compound & space group & theory & density of states N(E) averaged over approximately E$_{F}$ ± 0.2 eV [states/eV per atom] \\
\hline
W4CuAgGa2 & Pm & hybrid DFT (HSE06) & 0.381 \\